First-principles data

## yttrium monoaluminate (Pnma)
PBE0 results
remark: without LO-TO splitting
highest phonon wavenumber at q = 0 (without LO–TO splitting): 739 cm-1

## MgBeSn2P4 (I-4)
DD-r²SCANH with spin-orbit coupling results
calculated bandgap energy: 2.0 eV

## NaBiGeTe3 (P3m1), (11-20) face
r²SCAN+rVV10 results
γ_surf: 0.5 J/m2

## Sc2InS4 (Fd-3m)
r2SCAN results
bulk modulus B0: 58 GPa

## InGeTe3 (P-31m)
MPB, on r²SCAN with the gap of HSE06 results
minimum center-to-center spacing of two waveguides at a wavelength of 1310 nm: 783 nm

## LaCuTeS (P21/c)
HSE06 results
calculated minimum vertical gap between the valence and conduction bands: 1.05 eV

## MgSn(BO3)2 (R-3)
HSE06 results
largest eigenvalue of the HSE06 κl tensor at 300 K: 15.93 W m-1 K-1

## NaSr3RuO6 (R-3c)
r2SCAN results
modulus of rigidity (G): 60 GPa
elastic modulus (E): 152 GPa

## BaErAl3SiO3N4 (P63mc), (10-10) face
r2SCAN results
γ_surf: 1.9 J/m2

## LaZnGa3 (I4mm)
r2SCAN results
theoretical density: 6.92 g/cm^3
ΔE vs. competing phases: -8 meV/atom
energy of cohesion: 3.37 eV per atom
DOS at the Fermi level: 0.25 per eV per atom

## Zn3SeS2 (Cc)
G0W0@r²SCAN results
hole Fermi-surface complexity factor from one-shot GW: 1.4
G₀W₀ quasiparticle hole mass in the direction of smallest mass: 0.51 m0
mh* (G0W0, heaviest direction): 0.96 m0
assured hole Fermi-surface complexity factor Nv*K* at the G₀W₀ level: 1.4
assured hole DOS mass mdh from single-shot GW: 0.91 m0

## Li5H4 (P-3m1)
r²SCAN+rVV10, for the best-conducting or the mean polarisation results
photon energy at which the imaginary part of the interband dielectric function reaches 1 (highest-conductivity polarization or polarization average): 3.94 eV
lowest plasmon energy (best-conducting or mean polarization): 1.63 eV

## Cu2CdSnTe2S2 (C2), temperature: 300
HSE06 results
lattice thermal conductivity (LTC) along the highest-LTC direction, HSE06-BTE, 300 K: 4.15 W m-1 K-1
HSE06-BTE average κ_lat at 300 K with no isotope scattering: 4.03 W m-1 K-1
four-phonon scattering rate normalized to the total rate for heat-carrying phonons at 300 K (BTE at the HSE06 level): 15.4 %
cutoff MFP giving half of the total lattice thermal conductivity at 300 K by the BTE with the HSE06 hybrid functional: 123.8 nm
lattice thermal conductivity along the a axis at 300 K from the Boltzmann transport equation with HSE06: 4.02 W m-1 K-1
phononic thermal conductivity κph parallel to the crystallographic b axis at 300 K from the BTE at the HSE06 level: 4.13 W m-1 K-1

## Sr3Al2P4 (C2/c)
HSE06 results
calculated bandgap energy: 1.9 eV

## BaZr(AsO4)2 (C2/m)
r²SCAN+rVV10 results
E_form: -2.4 eV per atom

## Hf4PdAg (P4/mmm)
r²SCAN, from the Fermi surface results
directionally averaged Drude plasma energy: 3.72 eV